{"compound": "orthorhombic Sr3Cu2O5", "space_group": "#71", "method": "DFT-r2SCAN", "bulk modulus K [GPa]": 113}
{"compound": "triclinic SrCa2Si3O9", "space_group": "#2", "method": "DFT-r2SCAN", "bulk modulus K [GPa]": 84}
{"compound": "Ti3TlC", "space_group": "Pm-3m", "method": "DFT-r2SCAN", "bulk modulus K [GPa]": 155}
{"compound": "trigonal Sr3Fe2ScO9", "space_group": "#164", "method": "r²SCAN+U", "bulk modulus K [GPa]": 152}